First-principles data

compound	symmetry	case	theory	remark	result
rhombohedral CuSnTe2	R-3m, no. 166	-	MACE-MPA-0 (machine-learned potential)	-	incompressibility 48 GPa
rhombohedral tellurium trioxide	R-3c, no. 167	biaxially strained by -1.5% in the (11-20) plane	DFT-PBEsol	-	calculated direct gap Eg,dir 1.584 eV
tetragonal CuIn2AsSe2	I-4m2, no. 119	biaxially strained by -1.5% in the (001) plane	MACE-MPA-0 (machine-learned potential)	-	total energy per atom referenced to zero strain 1.990 meV atom⁻¹; average in-plane stress (tensile positive) -0.769 GPa
orthorhombic ordered Sr2Al0.5Ga1.5O5	Fmm2, no. 42	in the Ca4AlGa3O10 lattice	DFT-r2SCAN	-	average nearest-neighbor distance ⟨dNN⟩ 1.927 angstrom; average distance from the Sr site to its 7 nearest neighbors 2.458 angstrom
rhombohedral Ti3VC2	R-3m, no. 166	-	AM05	doubtful: it includes the strain energy of another functional's geometry	formation enthalpy -0.64 eV per atom
hexagonal Zr4CuSnC2	P-6m2, no. 187	-	MACE-MPA-0 (machine-learned potential)	-	lowest zone-center optical phonon frequency (negative if imaginary) 52.63 cm⁻¹
tetragonal ordered Ga0.75Al0.25P	P-4m2, no. 115	-	SevenNet-0 (machine-learned potential)	-	atomic volume 20.9 A^3/atom
rhombohedral CsRb2LaI6	R3, no. 146	-	mBEEF	-	atomic volume 57.5 A^3/atom
MgZrF6	R-3	-	DFT-HSE06	-	formation enthalpy -3.88 eV per atom
Y2IrRh	Fm-3m	-	DFT-PBEsol	-	resistivity ρ at 300 K 6.2 μΩ·cm
monoclinic Ge4Si3C	Pm, no. 6	biaxially strained by -1.2% in the (100) plane	DFT-r2SCAN	-	longest Si–X distance (X = first-shell neighbor) 2.458 angstrom; strain along the (100) plane normal 0.514 %
monoclinic HfWSe4	C2/m, no. 12	-	rVV10	-	D(E) averaged from about 0.2 eV below to about 0.2 eV above EF 0.585 states/eV per atom; Voigt–Reuss–Hill shear modulus 24.85 GPa; Young's modulus E in the Hill approximation 61.73 GPa; Voigt-Reuss-Hill Poisson ratio ν_VRH 0.242
cubic Be3HgTe4	P-43m, no. 215	-	DFT-PBEsol	-	birefringence n∥ − n⊥ relative to the optic axis 0.000
tetragonal Ca2AgGa	P4/mmm, no. 123	-	DFT (LDA)	-	atomic volume 22.7 A^3/atom
monoclinic Sr2LaTaO6	C2/m, no. 12	-	DFT-PBEsol	-	atomic volume 14.9 A^3/atom
rhombohedral NaH3N3C3O3Cl	R3m, no. 160	biaxially strained by -0.75% in the (0001) plane	HISS	-	calculated direct gap Eg,dir 7.206 eV
Sc3BiSe4Cl4	Cm	-	r2SCAN+D3(BJ)	-	density 4.212 g/cc; average nearest-neighbor distance ⟨dNN⟩ 2.618 angstrom; lattice parameter along the a axis 25.14 angstrom; unit-cell edge length b 3.834 angstrom; c-axis lattice parameter 6.787 angstrom; conventional unit-cell parameter β 104.9 deg
tetragonal NbNi2Si3	P-4m2, no. 115	-	DFT (LDA)	doubtful: it includes the strain energy of another functional's geometry	formation enthalpy -0.41 eV per atom
tetragonal SrAlPd2Ga	I-4m2, no. 119	in the SrMgPd2Ga lattice	rVV10	-	D(E) averaged from about 0.2 eV below to about 0.2 eV above EF 0.507 states/eV per atom
monoclinic ordered Zr0.5Ti0.5Br4	P2, no. 3	-	HSE06+D3	without LO-TO splitting	highest Γ-point phonon frequency 345 cm⁻¹
rhombohedral ordered CdS0.75Se0.25	R3m, no. 160	-	DFT (LDA)	doubtful: it includes the strain energy of another functional's geometry	formation enthalpy -0.64 eV per atom
rock salt lead selenide	Fm-3m, no. 225	biaxially strained by +0.5% in the (110) plane	rVV10	-	lowest zone-center optical phonon frequency (negative if imaginary) 33.02 cm⁻¹
Ta2WAl	P4/mmm	-	DFT-PBEsol	-	atomic volume 16.5 A^3/atom
rhombohedral IGZO	R3m, no. 160	uniaxial strain ∥ [1-100]: +1.5%, transverse dimensions constant	DFT-r2SCAN	-	average nearest-neighbor distance ⟨dNN⟩ 1.989 angstrom; smallest first-neighbour distance of oxygen 1.924 angstrom; longest O–X distance (X = first-shell neighbor) 2.211 angstrom